Computed values

Mg$_6$TeSeO$_{12}$ [R$\bar{3}$] | GGA-PBEsol | computed bandgap: 2.61 eV
MgPt [Pm-3m] | GGA-PBE (remark: doubtful: it includes the strain energy of another functional's geometry) | relative energy E$_{rel}$ (reference: P213 structure): -118.0 meV per atom
Sc2AlY3N6 [P2/m] | HSE06 hybrid DFT | computed direct band gap: 1.215 eV
Mg3La [Fm-3m] | PET-MAD-S 1.6 (machine-learned potential) | formation energy per atom: -0.13 eV/atom; vs measured: formation enthalpy = -53.6 kJ/mol